First-principles data

Within PBE0-D3(BJ)/SMD//B3LYP-D4 with no outer waters, the aqueous conversion of [MoF(OH)5]²⁻ (octahedral, triplet) to [MoOF(OH)3]²⁻ (trigonal bipyramidal, singlet) (balanced with H2O(l)) (remark: not checked against measurements) is found to have a standard ΔG at 25 °C of 25.9 kJ/mol.

Within ωB97M-V/SMD//B3LYP-D4 with no outer waters, the aqueous conversion of [Ni(C2O4)(OH)(H2O)3]⁻ (octahedral, triplet, ligand bound by 2 carboxyl O) to [Ni(C2O4)(OH)(H2O)4]⁻ (octahedral, triplet, ligand bound by 1 carboxyl O) (balanced by liquid water; ligand, in any protonation state: oxalate) (remark: not checked against measurements) is found to have a standard ΔG at 25 °C of 38.4 kJ/mol.

Within r2SCAN-D4/SMD//B3LYP-D4 with no outer waters, the aqueous conversion of [B(C6H4O2)(OH)2]⁻ (tetrahedral, singlet, ligand bound by 2 phenolic O) to [B(C6H5O2)(OH)3]⁻ (tetrahedral, singlet, ligand bound by 1 phenolic O, protonated at phenolic O) (balanced by liquid water; ligand, in any protonation state: catecholate) (remark: not checked against measurements) is found to have a standard ΔG at 25 °C of 27.7 kJ/mol.

the aqueous conversion of [Cu(C2H8N2)2(H2O)2]²⁺ (octahedral, doublet, ligand bound by 4 amine N) to [Cu(C2H8N2)2(H2O)]²⁺ (square pyramidal, doublet, ligand bound by 4 amine N) (balanced by liquid water; ligand, in any protonation state: ethylenediamine) was studied in r2SCAN-D4/SMD//B3LYP-D4 with no outer waters (remark: not checked against measurements), where its standard ΔG at 25 °C equals -4.6 kJ/mol.

the aqueous conversion of [Cu(NH3)2(H2O)4]²⁺ (octahedral, doublet) to [Cu(NH3)2(H2O)3]²⁺ (square pyramidal, doublet) (balanced with H2O(l)) was studied in r2SCAN-D4/SMD//B3LYP-D4 with no outer waters (remark: not checked against measurements), where its standard ΔG at 25 °C equals 6.9 kJ/mol.

the aqueous conversion of [Ce(C4H4O6)(H2O)6]⁺ (dodecahedral, doublet, ligand bound by 2 carboxyl O, protonated at alcohol O ×2) to [Ce(C4H4O6)(H2O)5]⁺ (dodecahedral, doublet, ligand bound by 1 alcohol OH and 2 carboxyl O, protonated at alcohol O and coordinated alcohol O) (balanced by liquid water; ligand, in any protonation state: L-tartrate) was studied in LC-ωPBE-D3(BJ)/SMD//B3LYP-D4 with no outer waters (remark: not checked against measurements), where its standard ΔG at 25 °C equals -5.5 kJ/mol.

the aqueous conversion of [Ce(C3H2O4)(H2O)8]⁺ (capped square antiprismatic, doublet, ligand bound by 1 carboxyl O) to [Ce(C3H2O4)(H2O)5]⁺ (capped trigonal prismatic, doublet, ligand bound by 2 carboxyl O) (balanced by liquid water; ligand, in any protonation state: malonate) was studied in ωB97M-V/SMD//B3LYP-D4 with 12 explicit outer waters and a learned potential's vibrations (remark: not checked against measurements; unsure by about 10 kJ/mol), where its standard ΔG at 25 °C equals 7.0 kJ/mol.

the aqueous conversion of [Cu(SO4)(OH)(H2O)3]⁻ (square pyramidal, doublet, ligand bound by 1 sulfuryl O) to [Cu(SO4)(OH)(H2O)2]⁻ (square pyramidal, doublet, ligand bound by 2 sulfuryl O) (balanced by liquid water; ligand, in any protonation state: sulfate) was studied in LC-ωPBE-D3(BJ)/SMD//B3LYP-D4 with no outer waters (remark: not checked against measurements), where its standard ΔG at 25 °C equals -4.0 kJ/mol.

Within LC-ωPBE-D3(BJ)/SMD//B3LYP-D4 with no outer waters, the aqueous conversion of [In(C2O4)(H2O)4]⁺ (octahedral, singlet, ligand bound by 2 carboxyl O) to [In(C2O4)(H2O)5]⁺ (capped trigonal prismatic, singlet, ligand bound by 2 carboxyl O) (balanced by liquid water; ligand, in any protonation state: oxalate) (remark: not checked against measurements) is found to have a standard ΔG at 25 °C of 17.0 kJ/mol.

Within ωB97M-V/SMD//B3LYP-D4 with 12 explicit outer waters and a learned potential's vibrations, the aqueous conversion of [Ru(C3H3O4)(H2O)4]²⁺ (octahedral, doublet, ligand bound by 2 carboxyl O, protonated at carboxyl O) to [Ru(C3H3O4)(H2O)5]²⁺ (octahedral, doublet, ligand bound by 1 carboxyl O, protonated at carboxyl O) (balanced by liquid water; ligand, in any protonation state: malonate) (remark: not checked against measurements; unsure by about 10 kJ/mol) is found to have a standard ΔG at 25 °C of 2.0 kJ/mol.

Within LC-ωPBE-D3(BJ)/SMD//B3LYP-D4 with no outer waters, the aqueous conversion of [Co(C5H10NO2S)(H2O)3]⁺ (octahedral, quartet, ligand bound by 1 amine N, 1 carboxyl O and 1 thioether S) to [Co(C5H10NO2S)(H2O)2]⁺ (square pyramidal, quartet, ligand bound by 1 amine N, 1 carboxyl O and 1 thioether S) (balanced by liquid water; ligand, in any protonation state: L-methioninate) (remark: not checked against measurements) is found to have a standard ΔG at 25 °C of 12.1 kJ/mol.

the aqueous conversion of [In(NH3)(OH)(H2O)4]²⁺ (octahedral, singlet) to [In(NH3)(OH)(H2O)5]²⁺ (pentagonal bipyramidal, singlet) (balanced with H2O(l)) was studied in ωB97M-V/SMD//B3LYP-D4 with 12 explicit outer waters and a learned potential's vibrations (remark: not checked against measurements; unsure by about 10 kJ/mol), where its standard ΔG at 25 °C equals 28.0 kJ/mol.

the aqueous conversion of [In(NH3)2(OH)(H2O)3]²⁺ (distorted octahedral, singlet) to [In(NH3)2(OH)(H2O)4]²⁺ (pentagonal bipyramidal, singlet) (balanced with H2O(l)) was studied in ωB97M-V/SMD//B3LYP-D4 with no outer waters (remark: not checked against measurements), where its standard ΔG at 25 °C equals 21.9 kJ/mol.

the aqueous conversion of [BiF2(H2O)5]⁺ (distorted pentagonal bipyramidal, singlet) to [BiF2(H2O)4]⁺ (octahedral, singlet) (balanced with H2O(l)) was studied in ωB97M-V/SMD//B3LYP-D4 with no outer waters (remark: not checked against measurements), where its standard ΔG at 25 °C equals 0.6 kJ/mol.

Within ωB97M-V/SMD//B3LYP-D4 with 12 explicit outer waters and a learned potential's vibrations, the aqueous conversion of [Al(C4H5O6)(H2O)4]²⁺ (octahedral, singlet, ligand bound by 1 alcohol OH and 1 carboxyl O, protonated at alcohol O, carboxyl O and coordinated alcohol O) to [Al(C4H5O6)(H2O)5]²⁺ (octahedral, singlet, ligand bound by 1 carboxyl O, protonated at alcohol O ×2 and carboxyl O) (balanced by liquid water; ligand, in any protonation state: L-tartrate) (remark: not checked against measurements; unsure by about 10 kJ/mol) is found to have a standard ΔG at 25 °C of 5.0 kJ/mol.

the aqueous conversion of [Fe(NH2OH)(H2O)5]³⁺ (octahedral, sextet, ligand bound by 1 O on N, protonated at amine N) to [Fe(NH2OH)(H2O)6]³⁺ (capped octahedral, sextet, ligand bound by 1 O on N, protonated at amine N) (balanced by liquid water; ligand, in any protonation state: hydroxylamine) was studied in r2SCAN-D4/SMD//B3LYP-D4 with no outer waters (remark: not checked against measurements), where its standard ΔG at 25 °C equals 35.8 kJ/mol.